Simulation summary

Q: What does GGA-PBEsol give for Li2LaScTe4 in No. 10?
A: The mean atomic volume is 27.7 Å³ per atom.

Task: estimate the r2SCAN+SOC result for LaIrP in No. 109.
Answer: mean atomic volume 20.6 Å³ per atom

Task: estimate the r2SCAN+D3(BJ)-ATM result for InGeO3 in No. 162.
Answer: mean atomic volume 14.5 Å³ per atom

Q: What does GGA-PBEsol give for AlB2N2P in No. 119 (-1.5% uniaxial strain along [001])?
A: The mean atomic volume is 9.2 Å³ per atom.